DFT results

* CuPt₂Te₆ [P3̄1m]: r2SCAN+D4 net magnetic moment μ 0.00 μ_B/atom
* ordered Cd₀.₂Zn₀.₈Se [I4̄]: r2SCAN+rVV10 net magnetic moment μ 0.00 μ_B/atom